Task: estimate the MS2 result for LiRuF6 (No. 148).
Answer: magnetization M 0.38 μB per atom

Task: estimate the LDA (VWN) result for NbIrTiAl (No. 216) (remark: not the ground state).
Answer: magnetization M 0.37 μB per atom

Q: What does HSE06 give for SrRuTeO6 (No. 149) (-1.6% strain applied along the [0001] axis)?
A: The magnetization M is 0.22 μB per atom.

Q: What does HSE06 give for Y3Co2Pd (No. 123)?
A: The magnetization M is 0.18 μB per atom.

Task: estimate the BEEF-vdW result for ordered MnGe0.5Si0.5As2 (No. 82) (remark: not the ground state).
Answer: magnetization M 1.21 μB per atom

Task: estimate the PBEsol+SOC result for Ni2Al (No. 227) (in the Ni2In lattice).
Answer: magnetization M 0.00 μB per atom

Q: What does PBEsol+SOC give for SrTiF5 (C2/c) (at 6 GPa)?
A: The magnetization M is 0.14 μB per atom.

Q: What does r2SCAN+rVV10 give for MoVSe2Te2 (No. 156)?
A: The magnetization M is 0.17 μB per atom.